Calculated properties

When Ti₂SrEuO₆ in I-42m ((001) biaxial strain, ε = +0.75%) is calculated with MACE-MPA-0 (machine-learned potential), the energy relative to the unstrained structure is 1.257 meV/atom and the average in-plane stress (σxx + σyy)/2 (tensile > 0) is 2.182 GPa.

When Ti₂ZrAl₄O₁₂ in R-3 ([11-20] axis strained uniaxially by -3%) is calculated with DFT (PBEsol), the energy relative to the unstrained structure is 8.214 meV/atom and the uniaxial tensile stress (negative in compression) is -8.765 GPa.

We ran SevenNet-0 (machine-learned potential) on magnesium tetraboride in Pnma ((100) biaxial strain, ε = +1.2%) and found that its energy relative to the unstrained structure is 2.242 meV/atom and its average in-plane stress (σxx + σyy)/2 (tensile > 0) is 3.429 GPa.

When Mg4CuGa in I422 (+2.4% biaxial strain in the (110) plane, other dimensions held) is calculated with DFT (r2SCAN) (remark: doubtful), the energy relative to the unstrained structure is 8.245 meV/atom.

When SnInNi₃S₂ in R-3m (+1.5% biaxial strain in (0001), no Poisson relaxation) is calculated with PET-MAD-S 1.6 (machine-learned potential), the energy relative to the unstrained structure is 3.586 meV/atom and the average in-plane stress (σxx + σyy)/2 (tensile > 0) is 2.275 GPa.

We ran PET-MAD-S 1.6 (machine-learned potential) on cadmium aluminum oxide in P2₁/m ((001) biaxial strain, ε = -1%) and found that its energy relative to the unstrained structure is 2.119 meV/atom and its average in-plane stress (σxx + σyy)/2 (tensile > 0) is -3.449 GPa.

When ScOI in C2/m (-3% biaxial strain in the (100) plane, other dimensions held) is calculated with HSE06+D3 (remark: doubtful: two programs disagree under rVV10), the energy relative to the unstrained structure is 22.41 meV/atom.

We ran PET-OMat-S+D3(BJ) (machine-learned potential) on PtZrS₄ in P2/m ([001] axis strained uniaxially by -0.5%) and found that its energy relative to the unstrained structure is 0.145 meV/atom and its uniaxial tensile stress (negative in compression) is -0.485 GPa.

When Mg2SiO4 in P-3m1 (-0.8% biaxial strain in the (0001) plane) is calculated with rigid-ion Morse (force field), the energy relative to the unstrained structure is 0.914 meV/atom and the average in-plane stress (σxx + σyy)/2 (tensile > 0) is -1.731 GPa.

When CrB-type YSi in Cmcm (+2.25% shear strain between [001] and [010]) is calculated with PET-MAD-S 1.6 (machine-learned potential), the energy relative to the unstrained structure is 1.659 meV/atom and the shear stress component is 1.102 GPa.

We ran PET-OMat-S (machine-learned potential) on Ti2CrCoPt2Al2 in Pmmm (-0.75% uniaxial strain along [100]) and found that its energy relative to the unstrained structure is 0.485 meV/atom and its uniaxial tensile stress (negative in compression) is -1.481 GPa.

When B₂PAs in P3m1 ((0001) biaxial strain, ε = -1.2%) is calculated with SCAN, the energy relative to the unstrained structure is 5.329 meV/atom and the average in-plane stress (σxx + σyy)/2 (tensile > 0) is -5.648 GPa.

When AlFe₂B₂ in Cmmm ((001) biaxial strain, ε = +0.8%) is calculated with CHGNet 0.3.0 (machine-learned potential), the energy relative to the unstrained structure is 0.807 meV/atom and the average in-plane stress (σxx + σyy)/2 (tensile > 0) is 1.716 GPa.

When BiCuBaS₃ in P2₁/m ([010] axis strained uniaxially by -0.75%) is calculated with DFT (r2SCAN), the energy relative to the unstrained structure is 0.419 meV/atom and the uniaxial tensile stress (negative in compression) is -0.651 GPa.

When AgYBaSe₃ in Cmcm ((001) biaxial strain, ε = +1%) is calculated with MACE-MPA-0 (machine-learned potential), the energy relative to the unstrained structure is 1.578 meV/atom and the average in-plane stress (σxx + σyy)/2 (tensile > 0) is 0.900 GPa.

When C6HF5O in Cc (-2% uniaxial strain along [100]) is calculated with r2SCAN+D3(BJ)-ATM, the energy relative to the unstrained structure is 0.179 meV/atom and the uniaxial tensile stress (negative in compression) is -0.234 GPa.

When Cu2CdIn2Se5 in Cm (+0.8% biaxial strain in the (001) plane) is calculated with DFT (PBEsol), the energy relative to the unstrained structure is 0.641 meV/atom and the average in-plane stress (σxx + σyy)/2 (tensile > 0) is 0.514 GPa.

We ran BEEF-vdW on Ga₂TeS in P-3m1 ([1-100] axis strained uniaxially by +1.6%) and found that its energy relative to the unstrained structure is 1.183 meV/atom and its uniaxial tensile stress (negative in compression) is 0.976 GPa.

We ran SevenNet-0 (machine-learned potential) on Cu₂Ti in Cmcm ([001] axis strained uniaxially by +1.5%) and found that its energy relative to the unstrained structure is 0.746 meV/atom and its uniaxial tensile stress (negative in compression) is 1.177 GPa.

When ZnCdS₂ in P-4m2 ((110) biaxial strain, ε = -1.6%) is calculated with vdW-DF-cx, the energy relative to the unstrained structure is 2.277 meV/atom and the average in-plane stress (σxx + σyy)/2 (tensile > 0) is -1.023 GPa.

When Rh₂NpGe₂ in I4/mmm ([001] axis strained uniaxially by +4.5%) is calculated with MACE-MPA-0 (machine-learned potential), the energy relative to the unstrained structure is 13.62 meV/atom and the uniaxial tensile stress (negative in compression) is 5.285 GPa.

When AlIn₃N₃As in Pm ((100) biaxial strain, ε = +1.2%) is calculated with DFT (PBEsol), the energy relative to the unstrained structure is 3.082 meV/atom and the average in-plane stress (σxx + σyy)/2 (tensile > 0) is 2.529 GPa.

When GaCoRuTa in F-43m ((111) biaxial strain, ε = +1%) is calculated with PET-OMat-S (machine-learned potential), the energy relative to the unstrained structure is 3.410 meV/atom and the average in-plane stress (σxx + σyy)/2 (tensile > 0) is 3.756 GPa.

We ran DFT (r2SCAN) on AlGa₃P₂As₂ in Fmm2 ((100) biaxial strain, ε = +1%) and found that its energy relative to the unstrained structure is 2.260 meV/atom and its average in-plane stress (σxx + σyy)/2 (tensile > 0) is 1.751 GPa.